First-principles data

HSE06 with spin–orbit coupling gives hole transport in Zn5Se4S (No. 156) a thermoelectric power at 600 K and a carrier density of 1e+18 cm⁻³ of 518 uV/K, a thermoelectric power at 600 K and a carrier density of 1e+19 cm⁻³ of 326 uV/K, a thermoelectric power at 600 K and a carrier density of 1e+20 cm⁻³ of 176 uV/K and a thermoelectric power at 600 K and a carrier density of 1e+21 cm⁻³ of 75 uV/K. r2SCAN with spin–orbit coupling gives hole transport in Cu2HgIn2S5 (No. 8) (remark: The undoped crystal's own electrons and holes change the coefficient by 10 μV/K or more up to 10¹⁹ per cm³ at 300 K, up to 10²⁰ at 600 K and up to 10²⁰ at 900 K, and the second set's often at heavier doping and lower temperature too. Those values, of which some even have their sign reversed, hang on the gap, and on giving electrons and holes the same relaxation time. r2SCAN can close a real gap) a thermoelectric power at 600 K and a carrier density of 1e+19 cm⁻³ of -4 uV/K. HSE06 with spin–orbit coupling predicts that hole transport in CaSnO3 (No. 63) has a thermoelectric power at 600 K and a carrier density of 1e+18 cm⁻³ of 852 uV/K, a thermoelectric power at 600 K and a carrier density of 1e+19 cm⁻³ of 654 uV/K, a thermoelectric power at 600 K and a carrier density of 1e+20 cm⁻³ of 456 uV/K and a thermoelectric power at 600 K and a carrier density of 1e+21 cm⁻³ of 261 uV/K. HSE06 with spin–orbit coupling gives hole transport in TlScMo2O8 (No. 164) a thermoelectric power at 600 K and a carrier density of 1e+18 cm⁻³ of 744 uV/K, a thermoelectric power at 600 K and a carrier density of 1e+19 cm⁻³ of 545 uV/K, a thermoelectric power at 600 K and a carrier density of 1e+20 cm⁻³ of 348 uV/K and a thermoelectric power at 600 K and a carrier density of 1e+21 cm⁻³ of 157 uV/K. HSE06 with spin–orbit coupling gives hole transport in TlF3 (No. 62) (remark: The holes are so heavy that they may hop rather than move in bands, which the calculation assumes) a thermoelectric power at 600 K and a carrier density of 1e+18 cm⁻³ of 910 uV/K, a thermoelectric power at 600 K and a carrier density of 1e+19 cm⁻³ of 711 uV/K, a thermoelectric power at 600 K and a carrier density of 1e+20 cm⁻³ of 513 uV/K and a thermoelectric power at 600 K and a carrier density of 1e+21 cm⁻³ of 314 uV/K. HSE06 with spin–orbit coupling predicts that hole transport in Ba3Bi2MgO9 (No. 164) has a thermoelectric power at 600 K and a carrier density of 1e+18 cm⁻³ of 727 uV/K, a thermoelectric power at 600 K and a carrier density of 1e+19 cm⁻³ of 626 uV/K, a thermoelectric power at 600 K and a carrier density of 1e+20 cm⁻³ of 429 uV/K and a thermoelectric power at 600 K and a carrier density of 1e+21 cm⁻³ of 236 uV/K. r2SCAN with spin–orbit coupling gives free carriers (electrons) in 33R-SiC a thermoelectric power at 600 K and a carrier density of 1e+18 cm⁻³ of -604 uV/K, a thermoelectric power at 600 K and a carrier density of 1e+19 cm⁻³ of -406 uV/K, a thermoelectric power at 600 K and a carrier density of 1e+20 cm⁻³ of -216 uV/K and a thermoelectric power at 600 K and a carrier density of 1e+21 cm⁻³ of -68 uV/K. HSE06 gives hole transport in HoRh3C (No. 221) a thermoelectric power at 600 K and a carrier density of 1e+18 cm⁻³ of 5 uV/K. r2SCAN with spin–orbit coupling predicts that electrons in TaNiP2 (Pnma) (remark: The undoped crystal's own electrons and holes change the coefficient by 10 μV/K or more up to 10²¹ per cm³ at 300 K, up to 10²¹ at 600 K and up to 10²¹ at 900 K, and the second set's often at heavier doping and lower temperature too. Those values, of which some even have their sign reversed, hang on the overlap, and on giving electrons and holes the same relaxation time. r2SCAN can close a real gap) has a thermoelectric power at 600 K and a carrier density of 1e+18 cm⁻³ of 8 uV/K, a thermoelectric power at 600 K and a carrier density of 1e+19 cm⁻³ of 8 uV/K and a thermoelectric power at 600 K and a carrier density of 1e+20 cm⁻³ of 8 uV/K. HSE06 with spin–orbit coupling predicts that holes in ZnTiO3 (R-3c) has a thermoelectric power at 600 K and a carrier density of 1e+18 cm⁻³ of 777 uV/K, a thermoelectric power at 600 K and a carrier density of 1e+19 cm⁻³ of 579 uV/K, a thermoelectric power at 600 K and a carrier density of 1e+20 cm⁻³ of 383 uV/K and a thermoelectric power at 600 K and a carrier density of 1e+21 cm⁻³ of 203 uV/K. r2SCAN with spin–orbit coupling gives electrons in Ba5Nb2O10 (Cmc21) a thermoelectric power at 600 K and a carrier density of 1e+18 cm⁻³ of -620 uV/K, a thermoelectric power at 600 K and a carrier density of 1e+19 cm⁻³ of -422 uV/K, a thermoelectric power at 600 K and a carrier density of 1e+20 cm⁻³ of -233 uV/K and a thermoelectric power at 600 K and a carrier density of 1e+21 cm⁻³ of -80 uV/K. HSE06 with spin–orbit coupling predicts that holes in SrAl12O19 (P63/mmc) has a thermoelectric power at 600 K and a carrier density of 1e+18 cm⁻³ of 624 uV/K, a thermoelectric power at 600 K and a carrier density of 1e+19 cm⁻³ of 426 uV/K, a thermoelectric power at 600 K and a carrier density of 1e+20 cm⁻³ of 228 uV/K and a thermoelectric power at 600 K and a carrier density of 1e+21 cm⁻³ of 48 uV/K. HSE06 with spin–orbit coupling gives free carriers (electrons) in Ta2NiSe7 (No. 12) a thermoelectric power at 600 K and a carrier density of 1e+19 cm⁻³ of -3 uV/K. r2SCAN with spin–orbit coupling gives holes in Lu3BC3 (Cmcm) (remark: The undoped crystal's own electrons and holes change the coefficient by 10 μV/K or more up to 10²¹ per cm³ at 300 K, up to 10²¹ at 600 K and up to 10²¹ at 900 K, and the second set's often at heavier doping and lower temperature too. Those values, of which some even have their sign reversed, hang on the overlap, and on giving electrons and holes the same relaxation time. r2SCAN can close a real gap) a thermoelectric power at 600 K and a carrier density of 1e+20 cm⁻³ of -5 uV/K. r2SCAN with spin–orbit coupling gives free carriers (electrons) in orthorhombic inverse perovskite Sr3SiO (remark: The undoped crystal's own electrons and holes change the coefficient by 10 μV/K or more up to 10¹⁸ per cm³ at 600 K and up to 10¹⁹ at 900 K, and the second set's often at heavier doping and lower temperature too. Those values hang on the gap, and on giving electrons and holes the same relaxation time. r2SCAN usually makes a gap too narrow. HSE06 gives these bands a gap of 0.71 eV) a thermoelectric power at 600 K and a carrier density of 1e+21 cm⁻³ of -47 uV/K. HSE06 with spin–orbit coupling predicts that holes in NaNiIO6 (P312) (remark: The holes are so heavy that they may hop rather than move in bands, which the calculation assumes) has a thermoelectric power at 600 K and a carrier density of 1e+18 cm⁻³ of 868 uV/K, a thermoelectric power at 600 K and a carrier density of 1e+19 cm⁻³ of 670 uV/K, a thermoelectric power at 600 K and a carrier density of 1e+20 cm⁻³ of 472 uV/K and a thermoelectric power at 600 K and a carrier density of 1e+21 cm⁻³ of 274 uV/K.